DFT results

Within HSE06+D3, Au₂SnBr₆ in R-3 (at 4 GPa) is found to have a wavenumber of the lowest-lying optical phonon at the Brillouin zone centre (negative if imaginary) of 36.61 cm^-1. ordered Cd₀.₅Zn₀.₅S in R3m (+3% shear strain between [0001] and [11-20]) was studied in DFT-PBEsol, where its wavenumber of the lowest-lying optical phonon at the Brillouin zone centre (negative if imaginary) equals 33.86 cm^-1. Within DFT-PBEsol, YCoIn₂ in Cmcm is found to have a wavenumber of the lowest-lying optical phonon at the Brillouin zone centre (negative if imaginary) of 86.36 cm^-1. Within DFT-PBEsol, ordered Cd₀.₂₅Mg₀.₇₅Te in Pmm2 is found to have a wavenumber of the lowest-lying optical phonon at the Brillouin zone centre (negative if imaginary) of 35.56 cm^-1.